Computed values

Within r2SCAN with semicore states, an In atom (bonded to 5 O at 2.05 to 2.22 Å) in amorphous In-Ga-Zn oxide (In:Ga:Zn = 10:1:1) (defect-free, quenched sample 5) (remark: such values missed their lab check, which had only other elements; a learned potential made the glass) is found to have a quadrupole coupling C_Q of ¹¹⁵In of 139 MHz.

An In atom (bonded to 5 O at 2.10 to 2.16 Å) in amorphous In-Ga-Zn oxide (In:Ga:Zn = 2:3:1) (defect-free, quenched sample 6) was studied in r2SCAN with semicore states (remark: such values missed their lab check, which had only other elements; a learned potential made the glass), where its quadrupole coupling C_Q of ¹¹⁵In equals 128 MHz.

An In atom (bonded to 5 O; 3.37 Å from the defect) at interstitial H (charge +1; as a hydroxyl; nearest metals In at 2.6 Å, In at 2.6 Å, In at 2.6 Å, In at 2.8 Å and In at 3.4 Å) in In-Zn-O in the amorphous phase (In:Zn at. ratio 5:1) was studied in HSE06 on r2SCAN geometries (remark: such values missed their lab check, which had only other elements; a learned potential made the glass; the sign means little, as η is near 1), where its quadrupole coupling C_Q of ¹¹⁵In equals -202 MHz.

Within LAK on r2SCAN geometries, an In atom (with a share of the trapped electrons; neighbours O at 2.18, 2.29, 2.35 and 2.51 Å; nearest metal Zn at 2.63 Å; 2.6 Å from the defect) at interstitial H (charge -1; as a hydroxyl; nearest metals Zn at 2.5 Å, In at 2.5 Å, Zn at 2.5 Å, In at 2.6 Å and Zn at 2.6 Å) in non-crystalline InGaZnO4 formed by cooling at 3 kelvin per picosecond (remark: such values missed their lab check, which had only other elements; a learned potential made the glass; it may ionize in a larger cell; metals trap two of the electrons, and in HSE06 such forms are almost never as stable as charge +1; includes a lasting rearrangement of the glass) is found to have a quadrupole coupling C_Q of ¹¹⁵In of -365 MHz and a field-gradient asymmetry η of 0.50.

Within HSE06 on r2SCAN geometries, an In atom (bonded to 6 O; 2.75 Å from the defect) at an O vacancy holding two H (charge +2; as one H on metal and a hydroxyl; the missing O was bonded to 1 In and 2 Zn; nearest metals Zn at 1.9 Å, Zn at 2.0 Å, In at 2.1 Å, In at 3.3 Å and Ga at 3.4 Å) in In-Ga-Zn oxide (amorphous, 3:1:2 metal atomic ratio) (remark: such values missed their lab check, which had only other elements; a learned potential made the glass) is found to have a quadrupole coupling C_Q of ¹¹⁵In of 387 MHz.

An In atom (bonded to 6 O at 2.10 to 2.30 Å) in In-Ga-O in the amorphous phase (In:Ga at. ratio 2:1) (defect-free quenched configuration #6) was studied in LAK on r2SCAN geometries (remark: such values missed their lab check, which had only other elements; a learned potential made the glass), where its quadrupole coupling C_Q of ¹¹⁵In equals 175 MHz.

An In atom (bonded to 5 O; 3.96 Å from the defect) at interstitial H (charge -1; as H on metal; nearest metals In at 1.8 Å, In at 1.9 Å, Zn at 2.7 Å, Zn at 3.4 Å and In at 3.4 Å) in In-Ga-Zn oxide (amorphous, 5:1:3 metal atomic ratio) was studied in r²SCAN (remark: such values missed their lab check, which had only other elements; a learned potential made the glass; usually not the lowest form at this charge; includes a lasting rearrangement of the glass), where its quadrupole coupling C_Q of ¹¹⁵In equals 291 MHz and its field-gradient asymmetry η equals 0.49.

An In atom (bonded to 5 O; to 6 O without the defect; 2.45 Å from the defect) at an O vacancy (charge 0; the missing O was bonded to 1 In, 1 Ga and 1 Zn; nearest metals Ga at 1.7 Å, Zn at 1.9 Å, In at 2.4 Å, Zn at 3.0 Å and Zn at 3.5 Å) in In-Ga-Zn oxide (amorphous, 4:2:3 metal atomic ratio) was studied in r²SCAN (remark: such values missed their lab check, which had only other elements; a learned potential made the glass), where its quadrupole coupling C_Q of ¹¹⁵In equals -159 MHz and its field-gradient asymmetry η equals 0.82.